compound & space group & theory & theoretical bandgap [eV] \\
\hline
Na4BaCl6 & Cmcm & hybrid DFT (HSE06) & 6.3 \\
NaUI4Cl2 & C2 & hybrid DFT (HSE06) & 1.9 \\